According to r²SCAN+rVV10, Ba2PdSe (Cmcm) has an average Bader volume of Ba of 29.0 Å3, an average Bader volume of Pd of 34.7 Å3 and an average Bader volume of Se of 41.4 Å3.
At the r2SCAN level, Ca3AgGa2 (P4/mmm) shows a lightness (L*) of 84, a CIELAB a* of 1, a CIELAB b* of 14 and a metric chroma C*ab of 14.
According to r²SCAN+rVV10, C20H24CdCl2N4O10 (P-1, #2) has an occupation n_2p per N atom of 3.2, an occupied N 2p band center relative to the valence band maximum of -5.12 eV, an occupation n_1s per H atom of 0.7, an occupied H 1s band center relative to the valence band maximum of -5.99 eV, an occupation n_4d per Cd atom of 10 and an occupied Cd 4d band center relative to the valence band maximum of -6.89 eV.
According to r2SCAN, AgInO(SO4) (C2/c, #15) has an electric field gradient Vzz at S of 0.41 ×10²¹ V/m², an asymmetry parameter of the electric field gradient at S of 0.84, a S quadrupolar coupling magnitude of 0.689 MHz and a highest-frequency S NQR line of 0.383 MHz.
At the r2SCAN level, FeRhGe (P4/nmm) shows an occupation n_3d per Fe atom of 6.7, an occupied Fe 3d band center relative to the Fermi level of -3.16 eV, an occupation n_4d per Rh atom of 8.4, an occupied Rh 4d band center relative to the Fermi level of -2.92 eV, an occupation n_4s per Ge atom of 1.4 and an occupied Ge 4s band center relative to the Fermi level of -10.02 eV.
According to r²SCAN+rVV10, Rb4PaU3Te8 (R-3m) has a density of states at the Fermi level with spin-orbit coupling of 0.42 per eV per atom.
At the r²SCAN+rVV10 level, KCaBiCl6 (P-31c) shows an occupation n_3p per K atom of 6.0, an occupied K 3p band center relative to the valence band maximum of -11.28 eV, an occupation n_6s per Bi atom of 2.0, an occupied Bi 6s band center relative to the valence band maximum of -8.53 eV, an occupation n_6p per Bi atom of 1.8 and an occupation n_3p per Cl atom of 5.6.
At the r2SCAN level, BaPd (Pnma, #62) shows a lightness (L*) of 70, a CIELAB a* of 0.00, a CIELAB b* of 0.00 and a metric chroma C*ab of 1.